In solute atom at the Σ9 (114) symmetric tilt grain boundary about the [1-10] axis in body-centred cubic Mo, one solute atom per 0.84 nm² by DFT-r2SCAN (remark: this method missed its lab check) -> ΔE_seg for the most stable segregation site, bulk Mo substitutional reference (negative = attractive) -1.45 eV